First-principles data

1. amorphous Si4O5N2, one CH4 molecule: transition-state theory on r2SCAN+rVV10 (remark: not checked against measurements; a learned potential made the glass; uncertain by an order of magnitude or more; a real film may be far more permeable) median log10 gas permeability over 5 cells (mol·m⁻¹·s⁻¹·Pa⁻¹, dilute limit, 25 °C) -65.3, median log10 gas permeability over 5 cells (mol·m⁻¹·s⁻¹·Pa⁻¹, dilute limit, 200 °C) -46.8, median log10 gas permeability over 5 cells (mol·m⁻¹·s⁻¹·Pa⁻¹, dilute limit, 400 °C) -37.4, median log10 gas permeability over 5 cells (mol·m⁻¹·s⁻¹·Pa⁻¹, dilute limit, 900 °C) -27.8